Calculated properties

TiTa<sub>2</sub>V<sub>2</sub>B<sub>6</sub> (Cmmm)
functional: DFT (r2SCAN)
B–B nearest-neighbor distance: 1.76 Å
V–B nearest-neighbor distance: 2.25 Å
Ta–B nearest-neighbor distance: 2.34 Å
Ti–B nearest-neighbor distance: 2.37 Å

Ta<sub>4</sub>Sb (I4/m)
functional: DFT (r2SCAN)
R(450 nm): 57 %
R(550 nm): 53 %
R(633 nm): 51 %
R(650 nm): 51 %

La<sub>2</sub>PtAg<sub>3</sub> (Pmm2)
functional: DFT (r2SCAN)
CIELAB lightness L*: 75
CIELAB a*: 2
CIELAB b* (+ yellow, − blue): 6
CIE 1976 a,b chroma: 7

BaIn<sub>2</sub>P<sub>2</sub> (P2/m)
functional: hybrid DFT (HSE06)
calculated lowest direct bandgap: 1.19 eV
calculated E<sub>g</sub>^SOC: 1.19 eV

CeZnSbO (P4/nmm)
functional: DFT (r2SCAN)
Ce–O nearest-neighbor distance: 2.38 Å
Zn–Sb nearest-neighbor distance: 2.71 Å

LiTlCrO<sub>4</sub> (P6<sub>3</sub>)
functional: DFT (r2SCAN)
density of states effective mass for electrons: 7.7 m_0
conduction-band effective DOS at 300 K: 5.4e+20 per cm³
spacing of the two lowest CBs: 0.06 eV
effective mass (holes): 4.3 m_0
hole density-of-states effective mass: 5.5 m_0
N<sub>v</sub> at 300 K: 3.2e+20 per cm³

Pt<sub>8</sub>Al<sub>2</sub>Ge (C2/m)
functional: DFT (r2SCAN)
Pt 5d projected DOS at the Fermi level (states/eV per Pt atom): 0.38
Al 3p projected DOS at the Fermi level (states/eV per Al atom): 0.18
Ge 4s projected DOS at the Fermi level (states/eV per Ge atom): 0.062
Ge 4p projected DOS at the Fermi level (states/eV per Ge atom): 0.14

Co<sub>3</sub>B<sub>7</sub>O<sub>13</sub>I (R3c)
functional: r²SCAN+U
B<sub>0</sub>: 155 GPa

ZrVB<sub>4</sub> (P6/mmm)
functional: DFT (r2SCAN)
Zr 4d projected DOS at the Fermi level (states/eV per Zr atom): 0.34
V 3d projected DOS at the Fermi level (states/eV per V atom): 1.10
B 2p projected DOS at the Fermi level (states/eV per B atom): 0.081

SrRuSn<sub>3</sub> (I4mm)
functional: DFT (r2SCAN)
mean Bader charge on strontium atoms: 1.40 e
mean Bader charge on ruthenium atoms: -0.95 e
mean Bader charge on tin atoms: -0.15 e

HgReO<sub>4</sub>Cl (C2/m)
functional: r²SCAN+rVV10
number of electrons in occupied 3p states per Cl atom: 5.5
VBM-referenced center of mass of the occupied Cl 3p partial DOS: -1.15 eV

TlPbH<sub>2</sub>Cl<sub>8</sub> (P-1)
functional: r²SCAN+rVV10
H–Cl nearest-neighbor distance: 1.36 Å
Tl–Cl nearest-neighbor distance: 2.55 Å
Pb–Cl nearest-neighbor distance: 2.64 Å

Cs<sub>2</sub>FeI<sub>4</sub> (P2<sub>1</sub>/m)
functional: r²SCAN+U+rVV10
avg. Bader vol. (Cs): 41.1 Å³
avg. Bader vol. (Fe): 15.7 Å³
avg. Bader vol. (I): 55.2 Å³

NH<sub>4</sub>Te<sub>2</sub>·NH<sub>3</sub> (P1)
functional: r²SCAN+rVV10
ratio of absorption cross-section to particle volume for a small sphere suspended in water at wavelengths of 400 to 700 nm: 9.3 μm²/μm³
ratio of absorption cross-section to particle volume for a small sphere suspended in water at wavelengths of 700 to 1350 nm: 8.4 μm²/μm³

NaZnSbS<sub>3</sub> (P2<sub>1</sub>/m)
functional: r²SCAN+rVV10
mean atomic volume: 25.6 Å^3/atom

SrLa<sub>4</sub>Al<sub>5</sub> (P4/mmm)
functional: DFT (r2SCAN)
R(450 nm): 65 %
R(550 nm): 59 %
R(633 nm): 60 %
R(650 nm): 61 %

TlCu<sub>2</sub>SnF<sub>8</sub> (P-1)
functional: r²SCAN+U
net spin moment: 0.08 μB per atom

KZnScCl<sub>6</sub> (P-31c)
functional: r²SCAN+rVV10
effective mass of electrons: 4.10 m_0

YGaSnBr<sub>6</sub> (P4<sub>2</sub>nm), Sn-119 Mossbauer data
functional: r²SCAN+rVV10
Sn Mössbauer shift δ (w.r.t. CaSnO<sub>3</sub> or SnO<sub>2</sub>): 4.21 mm/s
electric quadrupole splitting at the tin nucleus: 0.21 mm/s
EFG tensor eigenvalue V<sub>zz</sub> for Sn: -2.23 ×10²¹ V/m²
(V<sub>xx</sub> − V<sub>yy</sub>)/V<sub>zz</sub> at the Sn site: 0.97

Ba8Ga2Ge (C2/m)
functional: DFT (r2SCAN)
elastic modulus c<sub>11</sub>: 22.6 GPa
elastic modulus c<sub>12</sub>: 10.2 GPa
elastic modulus c<sub>13</sub>: 8.9 GPa
elastic modulus c<sub>22</sub>: 30.4 GPa
elastic modulus c<sub>23</sub>: 9.3 GPa
elastic modulus c<sub>33</sub>: 25.9 GPa

BiNb3Te3 (P63/m)
functional: hybrid DFT (HSE06)
calculated bandgap energy: 0.00 eV

Sm<sub>4</sub>N<sub>2</sub>S<sub>3</sub> (C2/m)
functional: DFT (r2SCAN)
elastic modulus c<sub>46</sub>: -9.1 GPa

Sc<sub>4</sub>HfIr<sub>5</sub> (P4/mmm)
functional: DFT (r2SCAN)
B<sub>0</sub>: 182 GPa

YAu<sub>6</sub>Si<sub>2</sub> (P4/mmm)
functional: DFT (r2SCAN)
remark: metallic, and in good metals electrons carry most of the heat
electronic heat conductivity λ<sub>e</sub> at 300 K by the Wiedemann–Franz–Lorenz law: 31 W/(m·K)
Pugh ratio (K/G): 5.36
longitudinal sound velocity: 3.48 km/s
shear-wave speed c<sub>s</sub>: 1.34 km/s
mean acoustic wave velocity: 1.52 km/s
characteristic Debye temperature Θ: 173 K
minimum lattice contribution to the thermal conductivity: 0.50 W/(m·K)